DD-RSH-CAM with spin-orbit coupling predicts that rhombohedral ordered Mg0.5Cd0.5Te0.5S0.5 [R3m] has a theoretical band-gap energy of 1.76 eV.